Computed values

1. gas-phase dissociation AlF3(OMe2)⁻ (in loosely held pieces) → AlF2(OMe2) + F⁻: ωB97M-V//ωB97X-D3(BJ) (remark: not checked against measurements; the ion is at best metastable; a dipole-bound anion wouldn't show in this basis) dissociation energy at 0 K 3.43 eV
2. amorphous In-Ga-Zn oxide (In:Ga:Zn = 1:1:2), O atom (of a hydroxyl; neighbours Zn at 1.95 Å (which has 4 O), Ga at 2.04 Å (5 O), In at 2.62 Å (4 O); H at 0.981 Å; 0.98 Å from the defect) at interstitial H (charge -1; as a hydroxyl; nearest metals Zn at 2.4 Å, Ga at 2.6 Å, Ga at 2.7 Å, Zn at 3.0 Å and Ga at 3.0 Å): LAK on r²SCAN geometries (remark: such values missed their lab check; a learned potential made the glass; metals trap two of the electrons, and in HSE06 such forms are almost never as stable as charge +1) quadrupole coupling C_Q of ¹⁷O -6.24 MHz, field-gradient asymmetry η 0.68